Simulation summary

According to HSE, a W atom occupying a Hf lattice site ($\mathrm{W_{Hf}}$) in HfO$_2$ (Pca2$_1$, no. 29) (remark: some electrons of W_Hf(-6) may be the host's own; W_Hf(-6) may not be converged; the host may rearrange around W_Hf(-6); shallow levels aren't counted) has a lowest stable charge of -6 e.